Calculated properties

According to MACE-MPA-0+D3(BJ) (machine-learned potential), CsCdSb (P63/mmc) has a K0 of 21 GPa.
At the GGA-PBEsol level, ZrNiGeSi (#31) shows a K0 of 136 GPa.